Computed values

With HSE06, we obtain for RbSbF$_4$ (space group P2$_1$/m, monoclinic) a formation energy of -2.59 eV per atom.
With HSE06, we obtain for CdLi$_5$O$_3$ (space group P2$_1$/m, monoclinic) a formation energy of -1.65 eV per atom.
Calculations on LiPtGe (space group P63/mmc) with r2SCAN yield a formation energy of -0.63 eV per atom.
With r2SCAN, we obtain for ThSiSe (space group I4/mmm, tetragonal) a formation energy of -1.35 eV per atom.
Calculations on Zn$_{13}$Ba (space group Fm$\bar{3}$c, cubic) with r2SCAN yield a formation energy of -0.22 eV per atom.
With r2SCAN, we obtain for Au2HgTl2Bi (space group Fmm2) a formation energy of 0.00 eV per atom.
With r2SCAN+rVV10, we obtain for WTeO$_5$ (space group Cc, monoclinic) a formation energy of -1.76 eV per atom.
With r2SCAN, we obtain for Hg2AuTaF6 (space group P-31m) a formation energy of -2.37 eV per atom.
With r2SCAN+rVV10, we obtain for ScNaAs$_2$O$_7$ (space group C2, monoclinic) a formation energy of -2.16 eV per atom.
Calculations on Ga$_2$SiO$_5$ (space group P2$_1$/m, monoclinic) with r2SCAN yield a formation energy of -2.41 eV per atom.
With r2SCAN, we obtain for SrP$_3$ (space group C2/m, monoclinic) a formation energy of -0.78 eV per atom.
With r2SCAN, we obtain for PdRhBa (space group Imma, orthorhombic) a formation energy of -0.38 eV per atom.